First-principles data

wurtzite GaN in P63mc, Fe on Ga's site, neutral, 5 unpaired electrons, 1e20 defects/cm³, 300 K, relaxation-time approximation / HSE06 (partly with r²SCAN force constants) + T-matrix and Boltzmann transport (remark: the same calculation in r2SCAN missed its lab check; leaves out scattering by the defect's spin or reorientation) / phonon frequency (below which 50% of the heat is carried): 3.1 THz / phonon mean free path (below which 50% of the heat is carried): 450 nm
zinc-blende indium(III) phosphide in F-43m, cubic, Ni at an interstitial site (Ni_i), neutral, 1e20 defects/cm³, 300 K, relaxation-time approximation / r²SCAN + T-matrix and Boltzmann transport (remark: this method missed its lab check) / phonon frequency (below which 50% of the heat is carried): 0.89 THz / phonon mean free path (below which 50% of the heat is carried): 590 nm